Simulation summary

C-on-Si substitution near the interface of a nitrided SiO2 layer on 4H-SiC(11-20), depth 2.3 Å on the 4H-SiC side of interface 1, 3C+1N coordination by HSE (remark: one site in one model; one charge is only metastable; this method missed its lab check) -> vertical charge transition level (charge -2 to -1) above the valence-band maximum of 4H-SiC 2.47 eV, E_relax after vertical transition (-2 → -1) 0.89 eV, offset ΔQ of the potential energy minima in the configuration coordinate diagram, -1/-2 1.3 amu^½ Å